(010)-oriented double perovskite Ca2ScOsO6 surface, 5.6 Å thick layer; HISS (remark: not the ground state); electron affinity 2.92 eV
indium oxide (In2O3) [C2/m], (001) facet, 6.6 Å thick layer; LDA; electron affinity 6.15 eV; vs measured: In2O3 (Ia-3): electron affinity = 4.45 eV
WMoSe2Te2 [Cm], atomically thin sheet, 2-layer stack; HSE06+D3; electron affinity 3.68 eV
rubidium magnesium chromium bromide (RbMgCrBr6) [P312], (11-20) facet, 10.0 Å thick layer; r²SCAN+rVV10; electron affinity 5.49 eV